First-principles data

Crystal & Space group & System & Theory & Calculated surface bandgap E$_{g}$ [eV] \\
\hline
monoclinic Ca$_{3}$Ga$_{2}$N$_{4}$ & #15 & (101) facet, outermost layer Ga, subsurface N & r²SCAN & 1.76 \\